Calculated properties

Crystal; Space group; Case; Theory; Remark; Result
Mg2CuZnO4; Pmm2; -; rVV10; -; density of states within about 0.2 eV of the Fermi level 0.101 states/eV per atom
tetragonal TaW₅Nb₂; I4/mmm, #139; -; LDA; -; density of states within about 0.2 eV of the Fermi level 0.430 states/eV per atom
tetragonal Ti₂WIn; P4/mmm, #123; -; AM05; -; "density of states within about 0.2 eV of the Fermi level 0.653 states/eV per atom; mean Fermi velocity 3.420 10⁵ m/s"
tetragonal MgHf₂Zr; P4mm, #99; -; GGA-PBEsol; -; "density of states within about 0.2 eV of the Fermi level 0.890 states/eV per atom; mean Fermi velocity 2.975 10⁵ m/s; shear modulus (Hill average) 40.78 GPa; Young's modulus (Hill average) 104.5 GPa; elastic constant C11 159.8 GPa; elastic constant C12 33.02 GPa"
tetragonal CaNiGeH; P4/nmm, #129; -; BEEF-vdW; -; density of states within about 0.2 eV of the Fermi level 0.348 states/eV per atom
B2 CoGa; Pm3̄m, #221; +1% biaxial strain in the (111) plane; HSE; -; "density of states within about 0.2 eV of the Fermi level 0.282 states/eV per atom; mean Fermi velocity 4.065 10⁵ m/s; energy relative to the unstrained cell 2.713 meV/atom; mean in-plane stress, positive in tension 3.798 GPa"
A15 Ta₃Pt; -; -; r²SCAN; -; "density of states within about 0.2 eV of the Fermi level 1.173 states/eV per atom; shear modulus (Hill average) 109.2 GPa; Young's modulus (Hill average) 284.5 GPa; elastic constant C11 464.9 GPa; elastic constant C12 129.0 GPa; elastic constant C44 81.23 GPa"
rhombohedral ordered Sn₀.₈₇₅Si₀.₁₂₅; R3m, #160; -; HSE; -; density of states within about 0.2 eV of the Fermi level 0.034 states/eV per atom
monoclinic SnF₃; C2/m, #12; -; rVV10; -; density of states within about 0.2 eV of the Fermi level 0.046 states/eV per atom
1T-TiS₂; -; +2.4% shear strain between [1-100] and [11-20]; rVV10; -; "density of states within about 0.2 eV of the Fermi level 0.150 states/eV per atom; mean Fermi velocity 2.473 10⁵ m/s; energy relative to the unstrained cell 1.844 meV/atom; shear stress 1.273 GPa"
tetragonal LaNb₂Ru₃; P4/mmm, #123; +2.4% biaxial strain in the (100) plane; r2SCAN+SOC; -; "density of states within about 0.2 eV of the Fermi level 0.634 states/eV per atom; energy relative to the unstrained cell 21.10 meV/atom; mean in-plane stress, positive in tension 7.494 GPa"
HgScAu2Si2; P-6m2; -; LDA (VWN); -; density of states within about 0.2 eV of the Fermi level 0.316 states/eV per atom
trigonal ordered PbSi₀.₅Ge₁.₅; P3m1, #156; -; HSE03; -; density of states within about 0.2 eV of the Fermi level 0.092 states/eV per atom
tetragonal MgTaPt₂; P4/mmm, #123; -; OFR2; -; "density of states within about 0.2 eV of the Fermi level 0.358 states/eV per atom; mean Fermi velocity 6.727 10⁵ m/s"
orthorhombic Cd₂Al; Cmmm, #65; on the lattice of Zn2Al; LDA (VWN); -; density of states within about 0.2 eV of the Fermi level 0.281 states/eV per atom
orthorhombic NiAl; Imma, #74; -; GGA-PBEsol; -; "density of states within about 0.2 eV of the Fermi level 0.246 states/eV per atom; mean Fermi velocity 6.827 10⁵ m/s; Drude plasma energy (mean over directions) 5.450 eV; resistivity times mean free path, ρλ (mean over directions) 12.75 10⁻¹⁶ Ω m²"
LuSc3In4; I4/mmm; -; PBEsol+SOC; -; density of states within about 0.2 eV of the Fermi level 0.913 states/eV per atom
NiAs-type ScTe; -; -2% biaxial strain in the (11-20) plane; TPSS; -; density of states within about 0.2 eV of the Fermi level 0.799 states/eV per atom
CoNi2Ge3; P4/mmm; -; r²SCAN; -; "density of states within about 0.2 eV of the Fermi level 0.365 states/eV per atom; spin polarisation near the Fermi level 9.36 %; largest spin moment on one atom 1.069 μB"
rhombohedral Ge₄C; R3m, #160; -; optPBE-vdW; -; density of states within about 0.2 eV of the Fermi level 0.115 states/eV per atom
CoTe5; P2/m; at 1 GPa; BEEF-vdW; -; density of states within about 0.2 eV of the Fermi level 0.568 states/eV per atom
trigonal ReNb₂S₂Se₄; P3m1, #156; -; r²SCAN; -; "density of states within about 0.2 eV of the Fermi level 0.650 states/eV per atom; spin polarisation near the Fermi level 28.32 %; largest spin moment on one atom 0.838 μB"
tetragonal SrReGe; P4/nmm, #129; -; AM05; -; density of states within about 0.2 eV of the Fermi level 1.083 states/eV per atom
FeSi; Pm-3m; +3% biaxial strain in the (001) plane, other dimensions held; LDA; doubtful; "density of states within about 0.2 eV of the Fermi level 0.384 states/eV per atom; mean Fermi velocity 1.811 10⁵ m/s"